Formula & Space group & Functional & Volume-normalised absorption cross-section of a small spherical particle in water over 400–700 nm [μm²/μm³] & Volume-normalised absorption cross-section of a small spherical particle in water over 700–1350 nm [μm²/μm³] \\
\hline
Ag$_{5}$Cu$_{2}$La$_{5}$ & C2/m, no. 12 & r2SCAN & 30 & 4.7 \\